According to HSE06 on r²SCAN geometries, an O atom (bonded to 3 In and 1 Zn; 2.89 Å from the defect) at an O vacancy holding one H (charge -1; as H on metal; the missing O was bonded to 1 In, 1 Ga and 2 Zn; nearest metals Zn at 1.6 Å, Ga at 1.7 Å, Zn at 2.0 Å, In at 2.6 Å and Zn at 3.2 Å) in amorphous oxide with a metal composition of In:Ga:Zn = 4:2:3 (remark: such values missed their lab check; a learned potential made the glass; it may ionize in a larger cell; metals trap two of the electrons, and in HSE06 such forms are almost never as stable as charge +1; the sign means little, as η is near 1) has a ¹⁷O C_Q of -2.17 MHz.
According to r²SCAN+rVV10, the band of the O-H stretch of hydrogen-bonded OH bonded to Si (the higher in wavenumber of 2 such; one mode per cell) at the reacting site after the step O-H* + HfCl4 → O-HfCl3* + HCl on hydroxylated α-quartz SiO2(10-10) with 7.6 vicinal Si–OH per nm² (lateral cell size 1.3 nm²) (remark: such values missed their lab check in r2SCAN+rVV10; the product may have lower forms) has a harmonic frequency ω of 3553 cm-1 and a harmonic wavenumber with deuterium substituted for hydrogen of 2590 cm-1.
At the r²SCAN+rVV10 level, the ligand transfer F* + AlCl2(CH3) → Cl* + AlFCl(CH3), which hands Cl to a top Zn atom (originally bonded to 5 F) on (110) ZnF2 (lateral cell area of 1.65 nm²) shows a change in zero-point energy on adsorption, before reaction of 0.04 eV and a ZPVE correction to ΔE_rxn (separated products relative to separated reactants) of 0.00 eV.
According to PBE0-D3(BJ)//ωB97X-D3(BJ), the reactant complex of the gas-phase ligand exchange Ni(acac)2 + Al(CH3)3 → Ni(acac)(CH3) + Al(acac)(CH3)2 (triplet; acac: acetylacetonate) (remark: not checked against measurements; a ground state's spin is unsure) has an enthalpy at 298 K with respect to the infinitely separated reactants of -102.5 kJ mol⁻¹.
At the r²SCAN level, grain-boundary F in fcc Au, S11 (113)[1-10] symmetric tilt boundary (lowest-energy site, one solute atom per 0.71 nm²) shows a minimum F-Au distance from the solute of 2.30 Å, a Bader charge of the F solute of -0.69 e and a F solute Voronoi volume of 18.0 Å3.
At the r²SCAN level, interstitial Co at the perfect screw dislocation in Ge (space group Fd-3m) (Burgers vector 1/2⟨110⟩, line along ⟨110⟩, core structure: glide set, reconstructed with a double period, one defect per 16.1 Å of line) (remark: this method missed its lab check in Si; the clean dislocation would itself be charged) shows a binding energy of the defect to the dislocation, positive for attraction, Fermi level 48% of the way from VBM to CBM, charge state 0 at the core vs +1 in the bulk of 0.84 eV.
According to RPBE on rescaled rev-vdW-DF2 geometries, Hf in place of one Ta atom 3.3 Å below the N-terminated ε-TaN(10-11) surface (remark: the same calculation in rev-vdW-DF2 missed its lab check on pure metals) has a substitution energy of Hf for Ta relative to bulk Hf and bulk Ta of -0.60 eV.
At the LDA level, (Si, Ti)-codoped t-HfO2 (P42/nmc) with dopants on 6.25% and 6.25% of cation sites, respectively (stress-free, Hf28Si2Ti2O64 SQS supercell, one configuration) (remark: the same calculation in r2SCAN+rVV10 missed its lab check; the polar phase is strongly distorted; the tetragonal cell is distorted, and is tetragonal only on average) shows a total energy relative to the ferroelectric orthorhombic phase (Pca21) of -20.9 meV per formula unit.
According to r²SCAN, Cr on Pt's site at the top of the slip by 1/6[11-2] on (111) in Pt (space group Fm-3m) (remark: not checked against measurements; this method probably overstates the magnetism) has a segregation energy at the site closest to the fault plane (negative = bound) of 0.055 eV, a segregation energy at the lowest-energy site near the fault (negative = bound) of -0.035 eV and a change in fault energy per 1% of sites, estimated for a dilute random solid solution of -2.4 mJ/m².
According to HSE06 ΔSCF on r²SCAN geometries, an O atom (of a hydroxyl; neighbours Zn at 2.03 Å (which has 4 O), Zn at 2.07 Å (5 O), Zn at 2.24 Å (4 O); H at 0.993 Å; 0.99 Å from the defect) at interstitial H (charge -1; as a hydroxyl; nearest metals Zn at 2.2 Å, Zn at 2.3 Å, Zn at 2.3 Å, Zn at 2.4 Å and Zn at 2.5 Å) in a-GaZnO (Ga:Zn = 1:5) (remark: a learned potential made the glass; it may ionize in a larger cell; metals trap two of the electrons, and in HSE06 such forms are almost never as stable as charge +1; without the cell's charged background, about 0.2 eV higher per unit of positive charge) has a ΔBE(O 1s) relative to the O mean in the defect-free film of 0.72 eV.
According to r²SCAN+rVV10, the reaction In-O + CH3OH → In-OCH3 + H-O of one molecule with one In-O bond in vitreous In2O3 (for a single typical 2.19 Å bond, target In 6-fold coordinated by O, leaving O 4-fold by In at 97°, 98° and 99° to the bond) (remark: a learned potential made the glass; other bonds change too; the molecule splits at another bond first; the attacked bond doesn't fully break) has a ZPE correction to the reaction energy (from the gas-phase molecule and pristine glass) of 0.11 eV.
At the rev-vdW-DF2//r²SCAN+rVV10 level, the reaction 1/2 H2(g) → H(surface) on clean Rh(100) surface after uptake of 10.5 H atoms/nm² (lateral cell area of 1.15 nm²) (remark: r2SCAN+rVV10 missed its lab check; r2SCAN+rVV10's magnetism here may be an artefact) shows a mean energy of reaction for building up this coverage from zero of -0.50 eV and a mean reaction energy between 7.0 nm⁻² and this coverage of -0.48 eV.